Computed values

We ran r2SCAN on HSE06 geometries on Ir_{Al} in wurtzite aluminum nitride (charge 0, spin 1, about C3v symmetry, nucleus: N with 4 Al at 1.87 to 1.90 Å, 4.79 Å from the atom with the most spin, mean of 6 alike) (remark: in a test radical the isotropic part was over 25% off the all-electron value) and found that its isotropic ¹⁴N hyperfine coupling a is 1.52 MHz and its axial ¹⁴N hyperfine coupling b (A∥ = a + 2b) is 0.33 MHz.

We ran HSE06 on the (Si_{B} + V_{N}) complex in c-boron nitride (charge -1, spin 1/2, about C1 symmetry, nucleus: N with 3 B at 1.54 to 1.56 Å and 1 Si at 1.89 Å, 4.03 Å from the atom with the most spin) and found that its isotropic ¹⁴N hyperfine coupling a is 15.6 MHz, its axial ¹⁴N hyperfine coupling b (A∥ = a + 2b) is 2.22 MHz, its quadrupole coupling eQVzz/h of ¹⁴N is -1.26 MHz, its field-gradient asymmetry η is 0.31, its net spin on the atom (in its Voronoi cell) is 0.039 electrons and its net s spin on the atom (in its PAW sphere) is 0.005 electrons.

We ran DD-PBE0 on HSE06 geometries on the (Mn_{Ga} + Si_{Ga}) complex in α-gallium nitride (charge +1, spin 2, about Cs symmetry, nucleus: N with 1 Mn at 1.94 Å and 3 Ga at 1.95 to 1.98 Å, 1.94 Å from the atom with the most spin) and found that its isotropic ¹⁴N hyperfine coupling a is -1.86 MHz, its axial ¹⁴N hyperfine coupling b (A∥ = a + 2b) is -1.25 MHz, its quadrupole coupling eQVzz/h of ¹⁴N is 0.78 MHz and its net spin on the atom (in its Voronoi cell) is -0.032 electrons.

When the (Ge_{Si} + P_{Si}) complex in beta-silicon nitride in P6_3/m (charge 0, spin 1/2, about C1 symmetry, nucleus: N with 1 P at 1.57 Å, 1 Si at 1.72 Å and 1 Ge at 2.02 Å, 2.02 Å from the atom with the most spin) is calculated with DD-PBE0 on HSE06 geometries (remark: this charge is never the stable one), the isotropic ¹⁴N hyperfine coupling a is 119 MHz, the axial ¹⁴N hyperfine coupling b (A∥ = a + 2b) is 5.29 MHz, the quadrupole coupling eQVzz/h of ¹⁴N is -2.43 MHz and the net spin on the atom (in its Voronoi cell) is 0.154 electrons.

When the (N_{O} + Zn_{In}) complex in c-indium oxide (charge -1, spin 1/2, on the In site with 6 O at a mean 2.19 Å, about C1 symmetry, nucleus: N with 3 In at 2.11 to 2.16 Å, part of the defect and with the most spin) is calculated with r2SCAN on HSE06 geometries (remark: in a test radical the isotropic part was over 25% off the all-electron value), the isotropic ¹⁴N hyperfine coupling a is 54.5 MHz and the axial ¹⁴N hyperfine coupling b (A∥ = a + 2b) is 38.7 MHz.

When the (N_{O} + Zr_{La}) complex in A-type lanthanum oxide (charge +1, spin 1/2, on the O site with 6 La at a mean 2.73 Å, about C1 symmetry, nucleus: N with 1 Zr at 2.34 Å, 5 La at 2.64 to 3.26 Å and 1 O at 2.65 Å, part of the defect and with the most spin) is calculated with r2SCAN on HSE06 geometries (remark: this charge is never the stable one; in a test radical the isotropic part was over 25% off the all-electron value), the isotropic ¹⁴N hyperfine coupling a is 40.4 MHz and the axial ¹⁴N hyperfine coupling b (A∥ = a + 2b) is 35.8 MHz.

When the (Ge_{Ga} + N_{O}) complex in β-gallium oxide (charge +1, spin 1/2, on the Ga site with 4 O at a mean 1.84 Å and the O site with 3 Ga at a mean 1.87 Å, about C1 symmetry, nucleus: N with 1 Ge at 1.83 Å and 2 Ga at 1.91 to 2.01 Å, part of the defect and with the most spin) is calculated with PBEsol on HSE06 geometries, the isotropic ¹⁴N hyperfine coupling a is 24.5 MHz, the axial ¹⁴N hyperfine coupling b (A∥ = a + 2b) is 35.9 MHz, the quadrupole coupling eQVzz/h of ¹⁴N is 2.79 MHz and the net spin on the atom (in its Voronoi cell) is 0.753 electrons.

We ran PBEsol on HSE06 geometries on the (N_{O} + Y_{Zr}) complex in monoclinic zirconia (charge +3, spin 1/2, on the O site with 3 Zr at a mean 2.09 Å, about C1 symmetry, nucleus: N with 2 O at 1.34 to 1.36 Å and 2 Zr at 2.42 to 2.62 Å, part of the defect and with the most spin) and found that its isotropic ¹⁴N hyperfine coupling a is 23.2 MHz, its axial ¹⁴N hyperfine coupling b (A∥ = a + 2b) is 34.8 MHz, its quadrupole coupling eQVzz/h of ¹⁴N is 4.83 MHz and its net spin on the atom (in its Voronoi cell) is 0.574 electrons.